Within PBE0-D3(BJ), the gas-phase reaction AlMe2Cl(AsH3) → AlMe2Cl + AsH3 is found to have an initial-state Al-As bond length for the ligand that is lost of 2.681 angstrom, a total Wiberg-Mayer bond order to the leaving ligand of 0.45, a relaxed force constant of the bond that breaks of 39 N/m, a Bader charge of the leaving ligand in the reactant of 0.04 e and an unrelaxed electronic dissociation energy of 65 kJ mol⁻¹.